[PBEsol on HSE06 geometries] HfO2 on (001) Si with a nitrided SiO2 IL, Si dangling bond (backed by two Si and one O) with added F (charge 0; 0.2 Å into the amorphous SiO2 from the Si/SiO2 interface at the channel's upper face; nearest its centre are F at 0.8 Å, Si at 0.8 Å and O at 2.0 Å) in a stack (remark: atoms' shifts narrowly missed their lab check; one small model of the interface): initial-state O 1s binding-energy shift caused by the defect (mean over 2 atoms 3.8 Å from the defect's centre) = -0.01 eV, initial-state Si 2p binding-energy shift caused by the defect (one atom 3.8 Å from the defect's centre) = 0.05 eV, initial-state Si 2p binding-energy shift caused by the defect (one atom 4.0 Å from the defect's centre, the lower in value of 2 sorts there) = -0.03 eV, initial-state Si 2p binding-energy shift caused by the defect (one atom 4.0 Å from the defect's centre, the higher in value of 2 sorts there) = 0.05 eV, initial-state Si 2p binding-energy shift caused by the defect (one atom 4.1 Å from the defect's centre) = -0.01 eV, initial-state Si 2p binding-energy shift caused by the defect (one atom 4.2 Å from the defect's centre) = 0.02 eV
[PBEsol on HSE06 geometries] amorphous SiO2 capped with amorphous Hf0.5Zr0.5O2, interstitial H (charge -1; 2.5 Å into the amorphous SiO2 from the interface; nearest its centre are H at 0.0 Å, Si at 1.4 Å and O at 2.3 Å) in a stack (remark: atoms' shifts narrowly missed their lab check; one small model of the interface): initial-state O 1s binding-energy shift caused by the defect (one atom 2.7 Å from the defect's centre) = -0.18 eV, initial-state O 1s binding-energy shift caused by the defect (one atom 3.0 Å from the defect's centre) = 0.12 eV, initial-state Si 2p binding-energy shift caused by the defect (one atom 3.1 Å from the defect's centre) = -0.26 eV, initial-state Hf 4f binding-energy shift caused by the defect (one atom 3.2 Å from the defect's centre) = -0.51 eV, initial-state Si 2p binding-energy shift caused by the defect (one atom 3.2 Å from the defect's centre) = -0.04 eV, initial-state O 1s binding-energy shift caused by the defect (one atom 3.2 Å from the defect's centre) = -0.28 eV
[PBEsol on HSE06 geometries] amorphous Al2O3 capped with amorphous ZrO2, interstitial H (charge +1; 5.1 Å into the amorphous ZrO2 from the interface; nearest its centre are H at 0.0 Å, O at 1.0 Å and O at 2.0 Å) in a stack (remark: atoms' shifts narrowly missed their lab check; one small model of the interface; includes a wider rearrangement of the stack): initial-state O 1s binding-energy shift caused by the defect (one atom 1.0 Å from the defect's centre) = 0.75 eV, initial-state O 1s binding-energy shift caused by the defect (one atom 2.0 Å from the defect's centre) = 0.10 eV, initial-state O 1s binding-energy shift caused by the defect (one atom 2.2 Å from the defect's centre) = 0.08 eV, initial-state Zr 3d binding-energy shift caused by the defect (one atom 2.5 Å from the defect's centre) = 0.20 eV, initial-state Zr 3d binding-energy shift caused by the defect (one atom 2.6 Å from the defect's centre) = 0.20 eV, initial-state O 1s binding-energy shift caused by the defect (one atom 2.7 Å from the defect's centre) = 0.15 eV
[PBEsol on HSE06 geometries] SiO2/Si(001) system with nitrogen incorporation, Si dangling bond (backed by three O) with P in place of the Si (charge 0; 5.9 Å into the amorphous SiO2 from the interface; nearest its centre are P at 0.0 Å, O at 1.6 Å and O at 1.6 Å) in a stack (remark: atoms' shifts narrowly missed their lab check; one small model of the interface): initial-state O 1s binding-energy shift caused by the defect (one atom 3.7 Å from the defect's centre) = 0.00 eV, initial-state O 1s binding-energy shift caused by the defect (one atom 3.8 Å from the defect's centre, the lower in value of 2 sorts there) = -0.03 eV, initial-state O 1s binding-energy shift caused by the defect (one atom 3.8 Å from the defect's centre, the higher in value of 2 sorts there) = 0.03 eV
[PBEsol on HSE06 geometries] SiO2 on Si0.75Ge0.25(110) biaxially strained to the Si lattice constant, Si dangling bond (backed by three O) with P in place of the Si (charge 0; 4.3 Å into the amorphous SiO2 from the interface; nearest its centre are P at 0.0 Å, O at 1.6 Å and O at 1.6 Å) in a stack (remark: atoms' shifts narrowly missed their lab check; one small model of the interface): initial-state O 1s binding-energy shift caused by the defect (mean over 3 atoms 1.6 Å from the defect's centre) = 0.26 eV, initial-state Si 2p binding-energy shift caused by the defect (one atom 2.9 Å from the defect's centre) = 0.10 eV, initial-state Si 2p binding-energy shift caused by the defect (mean over 2 atoms 3.1 Å from the defect's centre) = 0.10 eV, initial-state O 1s binding-energy shift caused by the defect (one atom 3.2 Å from the defect's centre) = 0.01 eV, initial-state O 1s binding-energy shift caused by the defect (one atom 3.5 Å from the defect's centre) = 0.07 eV, initial-state O 1s binding-energy shift caused by the defect (mean over 2 atoms 3.7 Å from the defect's centre) = -0.03 eV